First-principles data

MACE-MPA-0 (machine-learned potential) run on ZrScBa2O6 (#225), neutral Zr interstitial (Zr_i), 30-atom simulation cell, with respect to the elemental phases finished: formation energy E_f = -4.0 eV